* Li3LaAs2 (space group P-3m1), (10-10) surface, 7.5 Å film: HSE mean distance to the closest neighbouring atom 2.562 angstrom, film thickness (nucleus to nucleus) 6.367 angstrom, shortest interatomic contact 2.392 angstrom
* InGeS₃ (space group C2/m), two-dimensional (2D) nanosheet, 1 layer: r2SCAN+D3(BJ) mean distance to the closest neighbouring atom 2.310 angstrom, vertical distance between the top and bottom atoms 8.622 angstrom, a 3.616 angstrom, b-axis lattice constant 12.24 angstrom